α-quartz SiO$_{2}$ (10$\bar{1}$0) slab, vicinal silanol coverage 7.6 nm⁻², etch step (*O)SiF3 + HF(g) + NH3(g) → *OH + NH3(g) + SiF4(g) (HF breaking the last Si-O back bond, with NH3 as the proton's relay; once the site has reacted with 2 HF), 1.31 nm² cell by RPBE//r²SCAN+rVV10 (remark: r2SCAN+rVV10 missed its lab check on barriers; a better way to the gas may need less; a higher saddle may lie on the way; a proton is already shared or passed in the adsorbed state) -> overall energy barrier (largest increase from any state to a subsequent one, including desorption) 1.48 eV
H diffusion into the Mo(111) surface, the most weakly bound atom of an adsorbed layer of 9.7 H atoms/nm² (5 per cell), with the others left on the surface, from its most stable site on the surface to that up to 2.15 Å deep by r²SCAN+rVV10 on rescaled rev-vdW-DF2 geometries (remark: not checked against measurements) -> overall energy barrier without zero-point correction 1.24 eV
outward diffusion of O at the N-terminated ε-TaN(10-11) surface, the most weakly bound atom of an adsorbed layer of 4.8 O atoms/nm² (4 per cell), with the others left on the surface, from its most stable site 2.15 to 4.3 Å deep to that up to 2.15 Å deep by BEEF-vdW on rescaled rev-vdW-DF2 geometries (remark: not checked against measurements; the saddle leads to a state with a displaced host atom) -> overall energy barrier without zero-point correction 2.99 eV
amorphous Al2O3 with 7.2 F per nm², etch step *AlF2 + *O + HF(g) + HF(g) → *AlF2-F + *O-H + HF(g) (HF splitting its H-F bond over AlF2 and O, with a second HF as the proton's relay), at a site with one Al that starts bonded to F at 1.65, F at 1.72, O at 1.79 and O at 1.82 Å, 1.11 nm² cell by rev-vdW-DF2//r²SCAN+rVV10 (remark: not checked against measurements; a better way to the gas may need less; a higher saddle may lie on the way; a lower path may exist; one patch of a glass that a learned potential made; one site of one small amorphous model; the barrier may be largely the molecule's release from another site; the surface is metastable, as it has a lower form) -> overall energy barrier (largest increase from any state to a subsequent one, including desorption) 1.42 eV
β-Ga$_{2}$O$_{3}$(010) slab with a fluorinated surface holding 11.6 F per nm², ligand transfer F* + CH3COCl → Cl* + CH3COF, which hands Cl to a top Ga atom (originally bonded to 3 F and 2 O), 1.37 nm² cell by rev-vdW-DF2//r²SCAN+rVV10 (remark: r2SCAN+rVV10 missed its lab check on barriers; a lower path may exist; a more strongly bound state lies off this path; the barrier may be largely the molecule's release from another site; the ligand ends on another atom; the saddle covers only part of the step; the surface is metastable, as it has a lower form) -> overall barrier including desorption (largest rise from any state to a later one) 0.53 eV
inward fluorine diffusion at MoSi$_{2}$(112) (tetragonal phase, Si-terminated), the most weakly bound atom of an adsorbed layer of 9.7 F atoms/nm² (8 per cell), with the others left on the surface, from its most stable site up to 2.15 Å deep to that 2.15 to 4.3 Å deep by r²SCAN+rVV10 on rescaled rev-vdW-DF2 geometries (remark: not checked against measurements; a whole plane shifted sideways, so it may depend on the slab's size; a lower route may have been missed) -> overall energy barrier without zero-point correction 1.34 eV
outward diffusion of H at the stepped Rh(211) surface, 1.4 H atoms/nm², from its most stable site 2.15 to 4.3 Å deep to that up to 2.15 Å deep by rev-vdW-DF2 (remark: this method missed its lab check) -> overall energy barrier without zero-point correction 0.42 eV, ΔZPE‡ 0.09 eV, ν$_{0}$(300 °C) 5.8e+12 s⁻¹
hydroxylated monoclinic HfO2(-111), with 2.3 terminal OH and 2.3 bridging OH per nm², reaction O-H* + Ta(NtBu)(NEt2)3 → O-Ta(NtBu)(NEt2)2* + HNEt2 (first ligand exchange), 1.31 nm² cell by RPBE//r²SCAN+rVV10 (remark: r2SCAN+rVV10 missed its lab check on barriers; the path ends above the lowest product, and the step's own rise may be far lower) -> overall energy barrier including desorption (largest rise from any state to a later one) 1.64 eV
fluorinated monoclinic ZrO2(-111), with 18.0 F per nm², etch step *ZrF4 + *O + HF(g) + HF(g) → *ZrF4-F + *O-H + HF(g) (HF splitting its H-F bond over ZrF4 and O, with a second HF as the proton's relay), at a site with one Zr that starts bonded to O at 1.97, O at 1.99, O at 2.24, F at 2.02, F at 2.07, F at 2.16 and F at 2.36 Å, 1.33 nm² cell by HSE06-D3(BJ)//r²SCAN+rVV10 (remark: not checked against measurements; a better way to the gas may need less; the surface is metastable, as it has a lower form) -> overall energy barrier (largest increase from any state to a subsequent one, including desorption) 1.66 eV
otherwise saturated H/Si(110) surface, reaction SnH3* + H* → SnH2* + H2(g) (elimination from an adsorbed fragment; the group's H leaves with the other site's H) at two bonded surface atoms (Si-SnH3 and Si-H), 1.25 nm² cell by HSE06-D3(BJ)//r²SCAN+rVV10 with a CCSD(T) cluster correction (remark: not checked against measurements; the path ends above the lowest product, and the step's own rise may be far lower; the path's product lies well above the lowest) -> overall energy barrier including desorption (largest rise from any state to a subsequent one) 2.21 eV
Pd(111) with 1.0 Br/nm² on the terrace, etch step *Pd + *Br → PdBr(g) (the Pd is an adatom, and takes Br from the terrace), 1.05 nm² cell by RPBE//r²SCAN+rVV10 (remark: not checked against measurements; a higher saddle may lie on the way; its electronic state is in doubt; the open-shell product is less sure) -> overall barrier including desorption (largest rise from any state to a later one) 2.07 eV
inward diffusion of B at the W(100) surface, 1.2 B atoms/nm², from its most stable site on the surface to that up to 2.15 Å deep by r²SCAN+rVV10 on rescaled rev-vdW-DF2 geometries (remark: not checked against measurements; the saddle leads to a state with a displaced host atom) -> overall energy barrier without zero-point correction 2.57 eV
outward migration of S at the Si-terminated (111) face of C54-phase TiSi$_{2}$, axes a < b < c, 1.5 S atoms/nm², from its most stable site up to 2.15 Å deep to that on the surface by RPBE on rescaled rev-vdW-DF2 geometries (remark: not checked against measurements; the clean surface is partly reconstructed; a host atom moved far off its site; metastable, as a structure with a displaced host atom lies lower; the saddle leads to a state with a displaced host atom) -> overall energy barrier without zero-point correction 0.28 eV
inward diffusion of O at the stepped Ru(10-15) surface, the most weakly bound atom of an adsorbed layer of 14.8 O atoms/nm² (15 per cell), with the others left on the surface, from its most stable site up to 2.15 Å deep to that 2.15 to 4.3 Å deep by BEEF-vdW on rescaled rev-vdW-DF2 geometries (remark: not checked against measurements) -> overall energy barrier without zero-point correction 2.49 eV
H-covered Ge(110), reaction GeH3(g) + H* → GeH4(g) (abstraction by a radical) at a surface Ge atom, 1.36 nm² cell by HSE06-D3(BJ)//r²SCAN+rVV10 with a ωB97M-V cluster correction (remark: r2SCAN+rVV10 missed its lab check on barriers; no saddle was found) -> overall energy barrier including desorption (largest rise from any state to a later one) 0.22 eV
outward N diffusion at NiSi$_{2}$(111) (Si-terminated), the most weakly bound atom of an adsorbed layer of 5.9 N atoms/nm² (3 per cell), with the others left on the surface, from its most stable site up to 2.58 Å deep to that on the surface by rev-vdW-DF2 (remark: not checked against measurements; the layer reconstructs the surface, and other reconstructions may be lower; a whole plane shifted sideways, so it may depend on the slab's size; the saddle leads to a state with a displaced host atom) -> overall energy barrier without zero-point correction 1.42 eV, ΔZPE‡ -0.04 eV, ν$_{0}$(300 °C) 9e+12 s⁻¹
inward diffusion of H at the ferromagnetic Ni(111) surface, the most weakly bound atom of an adsorbed layer of 14.7 H atoms/nm² (7 per cell), with the others left on the surface, from its most stable site up to 2.15 Å deep to that 2.15 to 4.3 Å deep by RPBE on rescaled rev-vdW-DF2 geometries (remark: not checked against measurements) -> overall energy barrier without zero-point correction 0.51 eV
fluorinated tetragonal (rutile) GeO$_{2}$(110) with surface densities of 5.6 nm⁻² terminal F and 5.6 nm⁻² bridging F, etch step *GeF2 + *O + HF(g) + HF(g) → *GeF2-F + *O-H + HF(g) (HF splitting its H-F bond over GeF2 and O, with a second HF as the proton's relay), at a site with one Ge that starts bonded to O at 1.84, O at 1.84, O at 1.86, O at 1.86, F at 1.92 and F at 1.92 Å, 1.07 nm² cell by r²SCAN+rVV10 (remark: not checked against measurements; other bonds change too; sensitive to the slab's thickness) -> overall energy barrier (largest increase from any state to a subsequent one, including desorption) 2.04 eV
amorphous Ta2O5 with 4.7 OH per nm², reaction O-H* + Zr(NEtMe)4 → O-Zr(NEtMe)3* + HNEtMe (first ligand exchange), 1.27 nm² cell by rev-vdW-DF2//r²SCAN+rVV10 (remark: r2SCAN+rVV10 missed its lab check on barriers; no saddle was found; one patch of a glass that a learned potential made; the path ends above the lowest product, and the step's own rise may be far lower) -> overall energy barrier including desorption (largest rise from any state to a later one) 0.96 eV
OH-covered wurtzite ZnO(0001) with 5.6 bridging OH groups per nm², reaction O-H* + Sn(iPr)(NMe2)3 → O-Sn(iPr)(NMe2)2* + HNMe2 (first ligand exchange), 1.08 nm² cell by HSE06-D3(BJ)//r²SCAN+rVV10 (remark: r2SCAN+rVV10 missed its lab check on barriers; the path ends above the lowest product, and the step's own rise may be far lower; the polar slab has an unscreened field) -> overall energy barrier including desorption (largest rise from any state to a later one) 0.60 eV
amorphous HfF4, ligand transfer F* + Ga(CH3)3 → CH3* + GaF(CH3)2, which hands CH3 to a top Hf atom (originally bonded to 6 F), 1.39 nm² cell by HSE06-D3(BJ)//r²SCAN+rVV10 (remark: r2SCAN+rVV10 missed its lab check on barriers; a higher saddle may lie on the way; a more strongly bound state lies off this path; one site of one small amorphous model) -> overall barrier including desorption (largest rise from any state to a later one) 1.81 eV
β-Si$_{3}$N$_{4}$(0001) surface with 6.0 NH$_{2}$/nm² and 6.0 NH/nm², reaction Hf-N-H* + TaCl5 → Hf-N-TaCl4* + HCl (next cycle's ligand exchange; following N-H* + HfCl4 → N-HfCl3* + HCl and then N-HfCl3* + NH3 → N-HfCl2(NH2)* + HCl and then N-HfCl2(NH2)* + NH3 → N-HfCl(NH2)2* + HCl and then N-HfCl(NH2)2* + NH3 → N-Hf(NH2)3* + HCl; the grafted Hf is bonded to one N and two NH2 of the surface), 1.50 nm² cell by RPBE//r²SCAN+rVV10 (remark: r2SCAN+rVV10 missed its lab check on barriers; a higher saddle may lie on the way; other bonds change too; the path ends above the lowest product, and the step's own rise may be far lower) -> overall energy barrier including desorption (largest rise from any state to a later one) 1.12 eV
fluorinated bixbyite Y$_{2}$O$_{3}$(111) at 9.3 F/nm², etch step *YF3 + *O + HF(g) + HF(g) → *YF3-F + *O-H + HF(g) (HF splitting its H-F bond over YF3 and O, with a second HF as the proton's relay), 1.94 nm² cell by RPBE//r²SCAN+rVV10 (remark: not checked against measurements; a better way to the gas may need less; the surface has many forms, and lower ones may exist) -> overall energy barrier (largest increase from any state to a subsequent one, including desorption) 1.56 eV
outward H diffusion at ScSi(010) (Sc-terminated), axes c < a < b, the most weakly bound atom of an adsorbed layer of 10.3 H atoms/nm² (6 per cell), with the others left on the surface, from its most stable site 2.15 to 4.3 Å deep to that up to 2.15 Å deep by rev-vdW-DF2 (remark: not checked against measurements) -> overall energy barrier without zero-point correction 0.84 eV, ΔZPE‡ 0.02 eV, ν$_{0}$(300 °C) 8.5e+12 s⁻¹
Ta(110) with 3.3 F per nm² on its terrace, etch step *TaOF + *F → TaOF2(g) (the Ta is an adatom, and takes F from the terrace), 1.23 nm² cell by RPBE//r²SCAN+rVV10 (remark: not checked against measurements; the open-shell product is less sure) -> overall barrier including desorption (largest rise from any state to a later one) 3.52 eV
Re(0001) with 3.8 O/nm² on the terrace, etch step *ReO2 + *O → ReO3(g) (the Re is an adatom, and takes O from the terrace), 1.05 nm² cell by rev-vdW-DF2//r²SCAN+rVV10 (remark: not checked against measurements; a higher saddle may lie on the way; the open-shell product is less sure) -> overall barrier including desorption (largest rise from any state to a later one) 4.91 eV
near-surface N out-diffusion in Cu(100), the most weakly bound atom of an adsorbed layer of 5.1 N atoms/nm² (3 per cell), with the others left on the surface, from its most stable site up to 2.15 Å deep to that on the surface by BEEF-vdW on rescaled rev-vdW-DF2 geometries (remark: not checked against measurements) -> overall energy barrier without zero-point correction 0.47 eV
clean (110) surface of InP, etch step *PH2 + *PH → *P + PH3(g) (PH3 forming from PH2 and a neighbouring PH; once the site has reacted with 3 HBr), 1.47 nm² cell by r²SCAN+rVV10 (remark: not checked against measurements; a better way to the gas may need less; a higher saddle may lie on the way; other bonds change too; the initial surface may have a lower form; the reference surface relaxed to a lower form; the saddle covers only a later part of the step) -> overall barrier including desorption (largest rise from any state to a later one) 1.76 eV
AlN(10-10), with one F on each top Al and one H on each top N, etch step *Al + *NH2 + HCl(g) → *Al-Cl + NH3(g) (HCl turning NH2 into NH3; once the site has reacted with 1 HCl), 0.93 nm² cell by rev-vdW-DF2//r²SCAN+rVV10 (remark: not checked against measurements; a higher saddle may lie on the way; includes a rearrangement after desorption; includes the relief of any strain from the step before; the saddle covers only a later part of the step) -> overall energy barrier (largest increase from any state to a subsequent one, including desorption) 2.31 eV
near-surface Si out-diffusion in Pt(111), 2.1 Si atoms/nm², from its most stable site up to 2.15 Å deep to that on the surface by r²SCAN+rVV10 on rescaled rev-vdW-DF2 geometries (remark: not checked against measurements; metastable, as a structure with a displaced host atom lies lower; a lower route may have been missed; a lower minimum on the inner side makes the barrier from there higher; the saddle leads to a state with a displaced host atom) -> overall energy barrier without zero-point correction 0.54 eV
α-AlF$_{3}$(01$\bar{1}$2) carrying one AlF$_{3}$ adspecies, ligand transfer F* + Hhfac → hfac* + HF, which hands hfac to the added Al atom (originally bonded to 5 F), 1.92 nm² cell by rev-vdW-DF2//r²SCAN+rVV10 (remark: r2SCAN+rVV10 missed its lab check on barriers; a higher saddle may lie on the way; a lower path may exist; the barrier may be largely the molecule's release from another site; the product has a lower form) -> overall barrier including desorption (largest rise from any state to a later one) 2.27 eV
RuAl(110) surface carrying 6.0 Cl atoms per nm² on its terrace, etch step *RuCl + *Cl → RuCl2(g) (the Ru is an adatom, and takes Cl from the terrace), 1.00 nm² cell by r²SCAN+rVV10 (remark: not checked against measurements; its electronic state is in doubt; r2SCAN+rVV10's magnetism here may be an artefact; the open-shell product is less sure) -> overall barrier including desorption (largest rise from any state to a later one) 4.33 eV